Calculated properties

When Mn₂W₅ (C2/m) (at the lattice parameters of V₂W₅) is calculated with DFT (r2SCAN), the average nearest-neighbor distance is 2.674 angstrom and the mean distance between the manganese site and the 8 closest atoms is 2.701 angstrom.

When tungsten diarsenide (WAs₂) (Cmc2₁) (uniaxially strained by -1.5% along [001], zero transverse strain) is calculated with DFT (r2SCAN), the average nearest-neighbor distance is 2.452 angstrom, the shortest As–neighbor distance in the first coordination shell is 2.385 angstrom and the longest As–neighbour distance in the first coordination sphere is 2.604 angstrom.

We ran DFT (r2SCAN) on GaPbBi₂ (Fm3̄m) (at the lattice parameters of GaSnBi₂) and found that its average nearest-neighbor distance is 3.291 angstrom and its mean distance between the lead site and the 8 closest atoms is 3.291 angstrom.

When RbHg₂ScTe₄ (I222) ([010]–[100] shear strain: +1.5%) is calculated with hybrid DFT (HSE06), the average nearest-neighbor distance is 2.835 angstrom, the shortest Hg–neighbor distance in the first coordination shell is 2.654 angstrom and the longest Hg–neighbour distance in the first coordination sphere is 2.660 angstrom.

We ran hybrid DFT (HSE06) on silver thiogallate (AgGaS₂) (R3̄m) ([112̄0]–[11̄00] shear strain: +1.5%) and found that its average nearest-neighbor distance is 2.381 angstrom, its shortest S–neighbor distance in the first coordination shell is 2.362 angstrom and its longest S–neighbour distance in the first coordination sphere is 2.464 angstrom.

We ran DFT (r2SCAN) on bismuth oxytelluride (Bi₂O₂Te) (I4/mmm) (biaxially strained by +2.4% in the (100) plane, cell otherwise fixed) and found that its average nearest-neighbor distance is 2.584 angstrom, its shortest O–neighbor distance in the first coordination shell is 2.352 angstrom and its longest O–neighbour distance in the first coordination sphere is 2.377 angstrom.

We ran DFT (PBEsol) on TiAgCoCu (Pmmm) (at the lattice parameters of TiRhCoCu) and found that its average nearest-neighbor distance is 2.560 angstrom and its mean distance between the silver site and the 12 closest atoms is 2.598 angstrom.

We ran DFT (r2SCAN) on Ni₃Al₅ (C2/m) (biaxially strained by +3% in the (001) plane, cell otherwise fixed) and found that its average nearest-neighbor distance is 2.494 angstrom, its shortest Ni–neighbor distance in the first coordination shell is 2.488 angstrom and its longest Ni–neighbour distance in the first coordination sphere is 2.892 angstrom.